{"compound": "gas-phase dissociative electron attachment e⁻ + mmp → CH3OCH2C(O)CH3 + CH3⁻", "system": "parent molecule: 1-methoxy-2-methyl-2-propoxyl radical", "method": "CCSD(T)//ωB97X-D3(BJ)", "remark": "not checked against measurements", "minimum energy thermochemically required for the reaction at 0 K [eV]": 0.13}
{"compound": "aqueous cleavage of the Sn-O bond of Sn(OH)3-OGa(OH)2(H2O) (a cluster model of an oxide of In, Ga, Zn or Sn, such as IGZO or ITO) by H3PO4", "system": "microsolvated by 3 extra waters, 1 mol/L etchant, metal binds the entering ligand first", "method": "LC-ωPBE-D3(BJ)/SMD//B3LYP-D4", "remark": "this method missed its lab check; includes the metal's uptake of water; the metal may hold too few waters; forms with a further bridge, which can be much lower, were left out", "free-energy change from the separated reactants to the third intermediate at 25 °C (scissile bond intact, incoming non-water group coordinated to the metal) [kJ mol⁻¹]": -85.9, "Gibbs free energy of the product complex relative to the separated reactants at 25 °C [kJ mol⁻¹]": -43.5}